DFT results

Formula; Symmetry; System; Theory; Longest Sc bond length in the first coordination shell [angstrom]; (V − V0)/V0 [%]
orthorhombic AlIn₂N₄Sc; Amm2, no. 38; pressurized to 12 GPa; r2SCAN; 2.064; -6.577